With r2SCAN+rVV10, we obtain for NaCu4Se4 (P4/mmm) a density of 5.32 g/cm³, an energy above competing phases of 58 meV/atom, a cohesive energy of 3.49 eV/atom and a states at Fermi level of 0.58 per eV per atom.

Calculations on CsF3 (Pnnm, no. 58) with r2SCAN meta-GGA yield a density of 3.13 g/cm³, an energy above competing phases of 23 meV/atom and a cohesive energy of 2.38 eV/atom.

Calculations on ZnRbSb (P4/nmm, no. 129) with r2SCAN meta-GGA yield a density of 4.85 g/cm³, an energy above competing phases of 64 meV/atom, a cohesive energy of 2.04 eV/atom and a states at Fermi level of 0.147 per eV per atom.

With r2SCAN+U, we obtain for IrNiMg2O6 (R3, no. 146) a density of 6.41 g/cm³ and an energy above competing phases of 33 meV/atom.